At the DFT-r2SCAN level, NiIr₂Zn₅ (I4/mmm) shows an average Bader volume of Ni of 12.5 Å3, an average Bader volume of Ir of 18.8 Å3 and an average Bader volume of Zn of 11.0 Å3.